First-principles data

We ran HSE06 on r2SCAN geometries on a Zn atom (bonded to 4 O at 1.90 to 2.08 Å) in melt-quenched amorphous InGaZnO4 (quench rate 270 K/ps) (pristine, quenched model 6) (remark: such values missed their lab check; a learned potential made the glass; the sign means little, as η is near 1) and found that its C_Q(⁶⁷Zn) is 28.8 MHz. When a Zn atom (bonded to 4 O; 3.66 Å from the defect) at an O vacancy (charge +2; the missing O was bonded to 1 Ga and 3 Zn; nearest metals Ga at 2.1 Å, Zn at 2.2 Å, Zn at 2.4 Å, Zn at 3.1 Å and Zn at 3.1 Å) in amorphous oxide of Ga and Zn in the atomic ratio 1:2 is calculated with DFT-r2SCAN (remark: such values missed their lab check; a learned potential made the glass), the C_Q(⁶⁷Zn) is 39.9 MHz and the asymmetry parameter of the nuclear quadrupole interaction is 0.13. When a Zn atom (bonded to 4 O; 3.71 Å from the defect) at interstitial H (charge +1; as a hydroxyl; nearest metals Ga at 2.3 Å, Zn at 2.6 Å, Ga at 2.7 Å, Zn at 2.9 Å and Zn at 3.1 Å) in amorphous oxide of Ga and Zn in the atomic ratio 1:5 is calculated with DFT-r2SCAN (remark: such values missed their lab check; a learned potential made the glass), the C_Q(⁶⁷Zn) is 14.2 MHz and the asymmetry parameter of the nuclear quadrupole interaction is 0.86. When a Zn atom (bonded to 5 O at 1.95 to 2.23 Å) in amorphous phase of In-Ga-Zn-O with 1:3:6 cation stoichiometry (pristine, quenched model 2) is calculated with HSE06 on r2SCAN geometries (remark: such values missed their lab check; a learned potential made the glass), the C_Q(⁶⁷Zn) is 15.3 MHz. We ran HSE06 on r2SCAN geometries on a Zn atom (bonded to 3 O; to 4 O without the defect; 2.99 Å from the defect) at interstitial H (charge +1; as a hydroxyl; nearest metals Zn at 2.3 Å, Ga at 2.4 Å, Zn at 2.9 Å, Zn at 3.0 Å and In at 3.0 Å) in amorphous In-Ga-Zn oxide (In:Ga:Zn = 2:1:1) (remark: such values missed their lab check; a learned potential made the glass; the structure isn't a minimum in HSE06) and found that its C_Q(⁶⁷Zn) is 40.8 MHz. When a Zn atom (bonded to 5 O at 1.96 to 2.27 Å) in amorphous phase of In-Ga-Zn-O with 1:2:1 cation stoichiometry (pristine, quenched model 3) is calculated with HSE06 on r2SCAN geometries (remark: such values missed their lab check; a learned potential made the glass; the sign means little, as η is near 1), the C_Q(⁶⁷Zn) is 16.7 MHz. When a Zn atom (bonded to 4 O; 3.05 Å from the defect) at an O vacancy (charge +2; the missing O was bonded to 3 Ga; nearest metals Ga at 1.9 Å, Ga at 1.9 Å, Ga at 2.4 Å, Zn at 2.7 Å and Zn at 3.1 Å) in amorphous phase of In-Ga-Zn-O with 1:3:2 cation stoichiometry is calculated with HSE06 on r2SCAN geometries (remark: such values missed their lab check; a learned potential made the glass; the sign means little, as η is near 1), the C_Q(⁶⁷Zn) is -30.0 MHz. We ran HSE06 on r2SCAN geometries on a Zn atom (bonded to 4 O; to 5 O without the defect; 2.18 Å from the defect) at an O vacancy holding one H (charge -1; as H on metal; the missing O was bonded to 1 In, 1 Ga and 2 Zn; nearest metals In at 1.7 Å, In at 2.1 Å, Zn at 2.2 Å, Ga at 2.7 Å and Zn at 3.2 Å) in amorphous phase of In-Ga-Zn-O with 1:1:2 cation stoichiometry (remark: such values missed their lab check; a learned potential made the glass; metals trap two of the electrons, and in HSE06 such forms are almost never as stable as charge +1; includes a lasting rearrangement of the glass) and found that its C_Q(⁶⁷Zn) is 42.7 MHz. We ran DFT-r2SCAN on a Zn atom (bonded to 4 O; 3.54 Å from the defect) at an O vacancy (charge 0; the missing O was bonded to 2 In and 2 Zn; nearest metals Zn at 1.7 Å, In at 2.0 Å, Zn at 2.3 Å, In at 2.5 Å and In at 3.2 Å) in amorphous phase of In-Ga-Zn-O with 3:1:2 cation stoichiometry (remark: such values missed their lab check; a learned potential made the glass; it may ionize in a larger cell) and found that its C_Q(⁶⁷Zn) is 20.8 MHz and its asymmetry parameter of the nuclear quadrupole interaction is 0.60. When a Zn atom (bonded to 4 O; 3.68 Å from the defect) at an O vacancy holding two H (charge 0; as two H on metals; the missing O was bonded to 2 Ga and 2 Zn; nearest metals Ga at 1.9 Å, Zn at 2.3 Å, Zn at 2.7 Å, Zn at 3.0 Å and Ga at 3.0 Å) in amorphous oxide of Ga and Zn in the atomic ratio 1:1 is calculated with HSE06 on r2SCAN geometries (remark: such values missed their lab check; a learned potential made the glass; the sign means little, as η is near 1), the C_Q(⁶⁷Zn) is 14.8 MHz. We ran HSE06 on r2SCAN geometries on a Zn atom (bonded to 4 O; 2.44 Å from the defect) at interstitial H (charge +1; as a hydroxyl; nearest metals Zn at 2.3 Å, Zn at 2.4 Å, Zn at 2.4 Å, In at 2.5 Å and Ga at 3.0 Å) in amorphous phase of In-Ga-Zn-O with 4:2:3 cation stoichiometry (remark: such values missed their lab check; a learned potential made the glass) and found that its C_Q(⁶⁷Zn) is -17.7 MHz. When a Zn atom (bonded to 4 O; 2.81 Å from the defect) at an O vacancy (charge +2; the missing O was bonded to 4 Zn; nearest metals Zn at 2.4 Å, Zn at 2.5 Å, Zn at 2.5 Å, Zn at 2.6 Å and Zn at 2.8 Å) in amorphous oxide of In and Zn in the atomic ratio 1:3 is calculated with HSE06 on r2SCAN geometries (remark: such values missed their lab check; a learned potential made the glass; the sign means little, as η is near 1), the C_Q(⁶⁷Zn) is -22.0 MHz. When a Zn atom (bonded to 5 O; to 4 O without the defect; 2.44 Å from the defect) at interstitial H (charge -1; as a hydroxyl; nearest metals Zn at 2.4 Å, In at 2.5 Å, In at 2.5 Å, In at 2.6 Å and In at 2.9 Å) in amorphous phase of In-Ga-Zn-O with 2:3:1 cation stoichiometry is calculated with LAK on r2SCAN geometries (remark: such values missed their lab check; a learned potential made the glass; metals trap two of the electrons, and in HSE06 such forms are almost never as stable as charge +1; includes a lasting rearrangement of the glass; the sign means little, as η is near 1), the C_Q(⁶⁷Zn) is -18.0 MHz. We ran LAK on r2SCAN geometries on a Zn atom (bonded to 5 O at 1.94 to 2.30 Å) in amorphous phase of In-Ga-Zn-O with 10:1:1 cation stoichiometry (pristine, quenched model 3) (remark: such values missed their lab check; a learned potential made the glass) and found that its C_Q(⁶⁷Zn) is 17.8 MHz. When a Zn atom (bonded to 4 O at 1.94 to 2.05 Å) in amorphous oxide of In and Zn in the atomic ratio 1:2 (pristine, quenched model 1) is calculated with DFT-r2SCAN (remark: such values missed their lab check; a learned potential made the glass), the C_Q(⁶⁷Zn) is 19.8 MHz and the asymmetry parameter of the nuclear quadrupole interaction is 0.34. When a Zn atom (bonded to 4 O; 3.93 Å from the defect) at an O vacancy (charge +2; the missing O was bonded to 1 In, 1 Ga and 2 Zn; nearest metals Zn at 2.1 Å, Zn at 2.2 Å, In at 2.4 Å, Ga at 2.5 Å and In at 3.0 Å) in amorphous phase of In-Ga-Zn-O with 2:1:3 cation stoichiometry is calculated with DFT-r2SCAN (remark: such values missed their lab check; a learned potential made the glass; the sign means little, as η is near 1), the C_Q(⁶⁷Zn) is -8.7 MHz and the asymmetry parameter of the nuclear quadrupole interaction is 0.98. We ran DFT-r2SCAN on a Zn atom (bonded to 4 O; 3.49 Å from the defect) at an O vacancy holding one H (charge -1; as H on metal; the missing O was bonded to 2 In, 1 Ga and 1 Zn; nearest metals In at 1.8 Å, In at 1.9 Å, In at 2.7 Å, In at 3.3 Å and Ga at 3.6 Å) in amorphous In-Ga-Zn oxide (In:Ga:Zn = 5:1:3) (remark: such values missed their lab check; a learned potential made the glass; it may ionize in a larger cell; metals trap two of the electrons, and in HSE06 such forms are almost never as stable as charge +1) and found that its C_Q(⁶⁷Zn) is 16.1 MHz and its asymmetry parameter of the nuclear quadrupole interaction is 0.89. When a Zn atom (bonded to 4 O; to 5 O without the defect; 2.58 Å from the defect) at an O vacancy holding one H (charge +1; as H on metal; the missing O was bonded to 2 In and 2 Zn; nearest metals Zn at 1.8 Å, In at 2.2 Å, Zn at 2.6 Å, In at 3.1 Å and Ga at 3.1 Å) in amorphous In-Ga-Zn oxide (In:Ga:Zn = 3:1:1) is calculated with DFT-r2SCAN (remark: such values missed their lab check; a learned potential made the glass), the C_Q(⁶⁷Zn) is 10.9 MHz and the asymmetry parameter of the nuclear quadrupole interaction is 0.34. When a Zn atom (bonded to 4 O; 3.95 Å from the defect) at an O vacancy (charge 0; the missing O was bonded to 1 In, 1 Ga and 1 Zn; nearest metals Ga at 1.6 Å, Zn at 1.6 Å, In at 2.0 Å, In at 3.5 Å and Ga at 3.6 Å) in amorphous phase of In-Ga-Zn-O with 2:1:2 cation stoichiometry is calculated with DFT-r2SCAN (remark: such values missed their lab check; a learned potential made the glass), the C_Q(⁶⁷Zn) is 30.7 MHz and the asymmetry parameter of the nuclear quadrupole interaction is 0.20. We ran DFT-r2SCAN on a Zn atom (bonded to 4 O at 1.94 to 2.07 Å) in amorphous oxide of In and Zn in the atomic ratio 1:1 (pristine, quenched model 4) (remark: such values missed their lab check; a learned potential made the glass) and found that its C_Q(⁶⁷Zn) is 13.0 MHz and its asymmetry parameter of the nuclear quadrupole interaction is 0.51. We ran DFT-r2SCAN on a Zn atom (bonded to 4 O; 2.83 Å from the defect) at interstitial H (charge +1; as a hydroxyl; nearest metals Zn at 2.3 Å, Ga at 2.4 Å, Zn at 2.6 Å, Zn at 2.8 Å and Ga at 3.1 Å) in amorphous oxide of Ga and Zn in the atomic ratio 2:1 (remark: such values missed their lab check; a learned potential made the glass) and found that its C_Q(⁶⁷Zn) is -15.1 MHz and its asymmetry parameter of the nuclear quadrupole interaction is 0.64. When a Zn atom (bonded to 5 O; 3.29 Å from the defect) at an O vacancy (charge 0; the missing O was bonded to 1 In, 1 Ga and 2 Zn; nearest metals Ga at 1.6 Å, Zn at 1.7 Å, In at 2.4 Å, Zn at 2.6 Å and Zn at 3.3 Å) in amorphous In-Ga-Zn oxide (In:Ga:Zn = 1:1:4) is calculated with DFT-r2SCAN (remark: such values missed their lab check; a learned potential made the glass; the sign means little, as η is near 1), the C_Q(⁶⁷Zn) is 25.9 MHz and the asymmetry parameter of the nuclear quadrupole interaction is 0.92.